optB88-vdW run on BaTlAs (P3m1, #156), (11-20) facet, 4.6 Å film (remark: doubtful) finished: work function = 3.3 eV
r²SCAN run on Y5SnS4 (I4/m, #87), (100) facet, 13.3 Å film finished: work function = 2.7 eV
HISS run on Co2Cu2Al (I4/mmm, #139), (101) facet, 8.2 Å film (remark: doubtful) finished: work function = 4.0 eV
HSEsol run on PtCu6 (R-3, #148), (11-20) facet, 10.2 Å film finished: work function = 4.5 eV
HSE run on Mg6AuZn (I4/mmm), (100) surface, 11.4 Å film finished: work function = 3.9 eV
r²SCAN run on PdCuIn4 (I422, #97), (100) facet, 9.9 Å film finished: work function = 3.8 eV
WC run on CoCu3Al4 (P4/mmm, #123), (110) facet, 6.2 Å film (remark: doubtful) finished: work function = 4.6 eV
GGA-PBEsol run on Nb2WMo3 (Cmmm, #65), (010) facet, 20.2 Å film finished: work function = 4.6 eV
HSE run on MnRhCoSi (F-43m, #216), (110) facet, 8.1 Å film (remark: doubtful) finished: work function = 4.7 eV
HSE run on BaLaSi2 (Cmcm), (100) surface, 6.8 Å film finished: work function = 3.1 eV
HISS run on L12 MnNi3 (Pm-3m), (311) surface, 5.3 Å film (remark: doubtful) finished: work function = 4.0 eV
BEEF-vdW run on CaMgLa2 (P4mm, #99), (110) facet, 7.8 Å film finished: work function = 3.0 eV
HSE run on YAuSi, film, in (001) orientation,, about 12 Å thick (on the ordered crystal's own axes), with Gd for the outermost Y finished: work function = 3.1 eV
HSE run on Pd2Cu2Sn (C2/m), (010) surface, 8.0 Å film finished: work function = 4.6 eV
HSEsol run on Ti4Nb2CN5 (C2/m), (100) surface, 4.5 Å film finished: work function = 3.0 eV
r²SCAN+SOC run on TaRh2Zn (I4/mmm, #139), (100) facet, 8.1 Å film finished: work function = 4.6 eV
r²SCAN+D3(BJ)-ATM+SOC run on Sc6Ru5Ge (Immm), (001) surface, 6.7 Å film finished: work function = 4.2 eV
HSE12s run on Zr2Ru3PdSi3 (Amm2, #38), (010) facet, 16.3 Å film finished: work function = 3.7 eV
vdW-DF run on Sc3Au2CuZn3 (P-62m, #189), (10-10) facet, 6.1 Å film finished: work function = 3.1 eV
AM05 run on RuCuZn2, film, in (110) orientation,, about 8 Å thick, with Ag for the outermost Cu finished: work function = 4.4 eV
GGA-PBEsol run on Ta7V6 (R-3m, #166), (10-11) facet, 4.3 Å film finished: work function = 4.2 eV
vdW-DF3-opt1 run on ScPdSi, (11-20) film, about 11 Å thick (on the ordered crystal's own axes), with Au for the outermost Pd finished: work function = 4.6 eV
HSE run on CrRh (Cmmm, #65), (100) facet, 8.6 Å film finished: work function = 4.7 eV
DFT-LDA run on MoCoNi2Si5 (Imm2, #44), (100) facet, 5.7 Å film finished: work function = 4.9 eV
GGA-PBEsol run on Au2Sn3 (P6_3/mmc, #194), (0001) facet, 6.6 Å film finished: work function = 4.1 eV
optB88-vdW run on La2Ni3Si2, film, in (001) orientation,, about 12 Å thick (on the ordered crystal's own axes), with Cu for the outermost Ni finished: work function = 3.9 eV
GGA-PBEsol run on FePtCu2 (I-4m2, #119), (100) facet, 5.5 Å film finished: work function = 5.0 eV
r²SCAN run on RhPd (P-3m1, #164), (0001) facet, 8.9 Å film finished: work function = 5.1 eV
sX-LDA run on InSn2, film, in (001) orientation,, about 7 Å thick, with Si for the outermost Sn (remark: doubtful) finished: work function = 4.8 eV
HSE run on Co5GeSi4 (P4/m, #83), (110) facet, 9.1 Å film finished: work function = 4.3 eV
DFT-LDA run on MnNiSn (F-43m, #216), (110) facet, 4.1 Å film finished: work function = 4.3 eV
mBEEF run on TiTe4 (P4/mcc, #124), (110) facet, 18.2 Å film finished: work function = 4.7 eV